According to HISS, a Si dangling bond (backed by three Si, a centre of the Pb family) with added SH near the interface of SiO2/Si(001) (model 3) (distance from interface 1 into the Si: 0.9 Å) (remark: one site in one model; the site was built around H, so may be tight; a lower structure may be missing; not checked against measurements) has a free-radical SH binding energy (positive for binding), total charge 0 unchanged of 2.93 eV, a binding energy (positive if bound) relative to a free SH radical (Fermi level at the VBM of Si) of 2.86 eV, a binding energy (positive if bound) relative to a free SH radical (Fermi level at mid-gap of Si) of 2.93 eV and a binding energy (positive if bound) relative to a free SH radical (Fermi level at the CBM of Si) of 2.72 eV.